Task: estimate the r2SCAN+U result for NiEuO₃ (Pnma).
Answer: average volume per atom 10.9 Å^3/atom

Q: What does r2SCAN give for BiIn₂Mg₄ (I4̄2d)?
A: The reflectance at 450 nm is 74 %, the reflectance at 550 nm is 74 %, the reflectance at 633 nm is 76 % and the reflectance at 650 nm is 76 %.

Task: estimate the r2SCAN result for GaZnPt₂ (P4/mmm).
Answer: 5d orbital population per Pt atom (occupied states) 9.1, Pt 5d-band center vs. EF (occupied states) -4.05 eV, 3d orbital population per Zn atom (occupied states) 10, Zn 3d-band center vs. EF (occupied states) -7.97 eV, 4s orbital population per Ga atom (occupied states) 1.3 and Ga 4s-band center vs. EF (occupied states) -7.93 eV

Q: What does r2SCAN give for Al₉Zn₂Y₃ (Immm)?
A: The Vzz(Zn) is 1.15 ×10²¹ V/m², the ηQ(Zn) is 0.29, the Zn quadrupolar coupling constant CQ (absolute value) is 3.39 MHz and the highest nuclear quadrupole resonance frequency of zinc is 1.00 MHz.

Q: What does GW (G0W0@r2SCAN) give for double perovskite Ba2YSbO6 (Fm-3m)?
A: The calculated band gap is 6.34 eV.

Task: estimate the r2SCAN+rVV10 result for KNaSnS3 (Cmcm).
Answer: average volume per atom 26.8 Å^3/atom

Q: What does r2SCAN give for PdPt₂Ge (Fmmm)?
A: The reflectance at 450 nm is 58 %, the reflectance at 550 nm is 60 %, the reflectance at 633 nm is 62 % and the reflectance at 650 nm is 62 %.

Q: What does r2SCAN give for Ni₅Co₂La₄ (P2/m)?
A: The La 5d contribution to N(EF) in states per eV per La atom is 0.46, the La 4f contribution to N(EF) in states per eV per La atom is 0.055, the Co 3d contribution to N(EF) in states per eV per Co atom is 0.46 and the Ni 3d contribution to N(EF) in states per eV per Ni atom is 0.35.

Task: estimate the r2SCAN+U shifted to the HSE06 gap result for Li5Ni4FeO10 (C2/m).
Answer: calculated optical absorption onset relative to Eg 0.46 eV, optical absorption edge at 10 μm⁻¹ (direct transitions only) 2.60 eV, optical absorption coefficient for vertical transitions at a wavelength of 589 nm 0.00 per μm and ideal solar conversion efficiency of a 0.5 micron thick PV cell without phonon-assisted absorption 11.4 %

Task: estimate the r2SCAN result for Al₁₆Pt₉Ba₂ (Immm).
Answer: CIELAB lightness L* 77, a* (CIELAB colour) 4, b* value 10 and chroma in the CIE L*a*b* colour space 11

Task: estimate the r2SCAN+rVV10 result for LaCa₂Se₃ (Immm).
Answer: CIELAB lightness L* 35, a* (CIELAB colour) 5, b* value -13 and chroma in the CIE L*a*b* colour space 14

Q: What does r2SCAN+rVV10 give for K2TeI2Cl4 (I4/m)?
A: The ΔEf is -1.29 eV atom⁻¹.